According to BEEF-vdW, monoclinic Ta3Mo (0 1 0) in P2_1/m (9.2 Å film) (remark: doubtful: it includes the strain energy of another functional's geometry) has a surface energy σ of 2.64 J m-2.
According to PBEsol, monoclinic Pd7Al3 (1 1 0) in C2/m (3.9 Å film) has a surface energy σ of 1.86 J m-2.
According to r2SCAN+SOC, the (101) surface of Au5Ag4Ge in P4/mmm (11.4 Å film) (remark: doubtful: it includes the strain energy of another functional's geometry) has a surface energy σ of 0.96 J m-2.
At the HSE06 level, tetragonal CsAgCl2 (1 0 0) in P4/nmm (9.9 Å film) shows a surface energy σ of 0.15 J m-2.
According to HSE06, the (110) surface of K3In2Br5 in I4/mmm (9.8 Å film) has a surface energy σ of 0.09 J m-2.
At the r2SCAN+D3(BJ)-ATM level, orthorhombic MgRhSi2 (0 1 0) in Cmcm (17.9 Å film) shows a surface energy σ of 1.40 J m-2.
At the HSE06 level, rhombohedral SrNiAl2 (11-20) in R-3m (12.5 Å film) (remark: doubtful: it includes the strain energy of another functional's geometry) shows a surface energy σ of 1.08 J m-2.
At the PBEsol level, hexagonal VCoSi (11-20) in P6_3mc (3.9 Å film) shows a surface energy σ of 2.59 J m-2.
At the HSE06 level, tetragonal WPtCu (1 0 0) in P4/nmm (6.9 Å film) (remark: doubtful: it includes the strain energy of another functional's geometry) shows a surface energy σ of 2.65 J m-2.
According to PET-MAD-S 1.6 (machine-learned potential), tetragonal RhPdZnAl (1 1 0) in P4mm (8.5 Å film) has a surface energy σ of 1.67 J m-2.
According to r2SCAN+SOC, orthorhombic VWAsP (0 1 0) in Pmn2_1 (11.4 Å film) (remark: doubtful: it includes the strain energy of another functional's geometry) has a surface energy σ of 2.12 J m-2.
According to CHGNet 0.3.0 (machine-learned potential), monoclinic Ti3C2O (0 1 0) in C2/m (4.5 Å film) has a surface energy σ of 1.68 J m-2.
At the PBEsol level, tetragonal Sr6MgAg (1 0 0) in I4/mmm (14.3 Å film) shows a surface energy σ of 0.43 J m-2.
At the HSE06 level, orthorhombic CoGa2Al6 (1 0 0) in Immm (8.2 Å film) (remark: doubtful: it includes the strain energy of another functional's geometry) shows a surface energy σ of 1.26 J m-2.
At the PBEsol level, tetragonal HfPd2Au (1 1 0) in P4/mmm (12.1 Å film) shows a surface energy σ of 1.48 J m-2.
According to PET-MAD-S 1.6 (machine-learned potential), tetragonal RbLi2F3 (1 0 0) in I4/mmm (5.8 Å film) has a surface energy σ of 0.52 J m-2.
According to PBEsol, the (100) surface of SrAgAl2Si in Imm2 (4.2 Å film) has a surface energy σ of 1.06 J m-2.
At the LDA level, monoclinic CdHg2Se3 (0 1 0) in Cc (19.5 Å film) (remark: doubtful: it includes the strain energy of another functional's geometry) shows a surface energy σ of 0.43 J m-2.
At the HSE06 level, the (10-10) surface of IrCo4Pt in P-3m1 (11.3 Å film) (remark: doubtful: it includes the strain energy of another functional's geometry) shows a surface energy σ of 1.82 J m-2.
At the HSE06 level, the (100) surface of TaGeSb in P4/nmm (5.6 Å film) (remark: doubtful: it includes the strain energy of another functional's geometry) shows a surface energy σ of 1.78 J m-2.
According to HSE06, the (100) surface of BaPdGe3 in I4mm (6.8 Å film) (remark: doubtful: it includes the strain energy of another functional's geometry) has a surface energy σ of 0.75 J m-2.
At the PBEsol level, hexagonal Cr3Fe3GeAs2 (10-10) in P-62m (5.1 Å film) (remark: doubtful) shows a surface energy σ of 2.15 J m-2.
At the PET-OMat-S (machine-learned potential) level, tetragonal HfZrAg (1 1 0) in I4mm (4.5 Å film) shows a surface energy σ of 1.53 J m-2.
According to r2SCAN+rVV10, tetragonal ordered Zr0.25Ti0.75N (1 0 0) in I4/mmm (8.6 Å film) has a surface energy σ of 1.74 J m-2.
At the HSE06 level, the (110) surface of CsCl-type LaTl in Pm-3m (5.5 Å film) (remark: doubtful: it includes the strain energy of another functional's geometry) shows a surface energy σ of 0.75 J m-2.
According to PBEsol, tetragonal ordered Ag2Te0.5Se2.5 (1 1 0) in I4/m (6.2 Å film) has a surface energy σ of 0.51 J m-2.
At the HSE06 level, orthorhombic Sr2ZnSb2 (1 0 0) in Cmc2_1 (4.6 Å film) shows a surface energy σ of 0.60 J m-2.
At the r2SCAN+D4+SOC level, orthorhombic ordered Mg0.5Zn0.5Te (1 0 0) in Pnma (11.2 Å film) (remark: doubtful: it includes the strain energy of another functional's geometry) shows a surface energy σ of 0.33 J m-2.
According to PET-OMat-S (machine-learned potential), tetragonal CaYPt2 (1 1 0) in P4/mmm (4.9 Å film) has a surface energy σ of 0.81 J m-2.
According to r2SCAN+rVV10, monoclinic Ca3HfZr2N6 (1 0 0) in C2/m (7.0 Å film) has a surface energy σ of 1.29 J m-2.
According to SevenNet-l3i5 (machine-learned potential), the (100) surface of La2Pd2Sn in P4/mbm (3.9 Å film) has a surface energy σ of 0.81 J m-2.
At the r2SCAN level, the (0 0 1) facet of monoclinic KAuI4 (potassium tetraiodoaurate) in P2_1/c (20.3 Å film) shows a surface energy σ of 0.11 J m-2.